First-principles data

r2SCAN+rVV10 predicts that SiMe3(NHSiMe3) adsorbed on α-cristobalite SiO2(101) with 4.9 single silanols per nm² (coverage 0.61 × 10¹⁴ cm⁻², molecular state) has a d_min(H···N) for O-H···N hydrogen bonds donated by the surface of 1.75 Å, a maximum change in Si–N bond length upon adsorption of 0.035 Å and a maximum change in Si–C bond length upon adsorption of -0.011 Å.